Computed values

CsPbCl2Br (space group P4/mmm), -3% uniaxial strain along [100], other dimensions held by SevenNet-l3i5 (machine-learned potential) (remark: without LO-TO splitting) → highest zone-center phonon 146 cm⁻¹